Calculations on the neutral Zn vacancy (V$_{Zn}$) in N1 Zn1 Zr2 (space group P6$_{3}$/mmc, hexagonal) (relative to the pure elements, supercell of 32 atoms) with r2SCAN yield an E$_{f}$ of 2.20 eV.